Simulation summary

Mg₂Pd₃Sn₂ (R3m, no. 160), (11-20)-oriented surface, 11.2 Å film by PET-OMat-S (machine-learned potential) → E_surf 0.84 J/m²
Zn₄STe₃ (I-42m, no. 121), (100)-oriented surface, 8.8 Å film by HSE06 → E_surf 0.69 J/m²
Sc₂RuSn (P4/mmm, no. 123), (110)-oriented surface, 4.5 Å film by HSE06 (remark: doubtful: it includes the strain energy of another functional's geometry) → E_surf 1.41 J/m²
Zr₃Au₃Cu₂ (P-62m, no. 189), (10-10)-oriented surface, 17.8 Å film by r²SCAN → E_surf 1.73 J/m²
MgCuAs (P6₃mc, no. 186), (11-20)-oriented surface, 4.1 Å film by r²SCAN → E_surf 0.95 J/m²
MoCo₂Al (Fm-3m, no. 225), (110)-oriented surface, 10.3 Å film by PET-OMat-S (machine-learned potential) → E_surf 1.95 J/m²
MgIrZn₂ (I4/mmm, no. 139), (100)-oriented surface, 5.7 Å film by LDA (remark: doubtful: it includes the strain energy of another functional's geometry) → E_surf 2.15 J/m²
MgLa₂Al (P4/mmm, no. 123), (110)-oriented surface, 5.3 Å film by PBEsol → E_surf 0.92 J/m²
LaGa₂Si₂ (P-3m1, no. 164), (11-20)-oriented surface, 12.8 Å film by PET-OMAD-S (machine-learned potential) → E_surf 0.85 J/m²
Sc₄RuAg₃ (P4/mmm, no. 123), (110)-oriented surface, 11.5 Å film by r2SCAN+rVV10 → E_surf 1.60 J/m²
Sr2MgRhO6 (I4/m), (100) surface, 8.3 Å film by r²SCAN (remark: not the ground state) → E_surf 1.28 J/m²
Mn₂Ga₅ (P4/mbm, no. 127), (100)-oriented surface, 8.7 Å film by SevenNet-l3i5 (machine-learned potential) → E_surf 0.73 J/m²
alpha-NaVO₃, (110)-oriented surface, 13.8 Å film by HSE06 → E_surf 0.28 J/m²
TaV₅C₆ (C2/m, no. 12), (010)-oriented surface, 8.9 Å film by MS1 (remark: doubtful: it includes the strain energy of another functional's geometry) → E_surf 3.05 J/m²
Zr2CoNi (P21/m), (010) surface, 8.0 Å film by vdW-DF3-opt1 (remark: doubtful: it includes the strain energy of another functional's geometry) → E_surf 2.18 J/m²
β-LiSn, (001)-oriented surface, 10.7 Å film by r2SCAN+SOC (remark: doubtful: it includes the strain energy of another functional's geometry) → E_surf 0.66 J/m²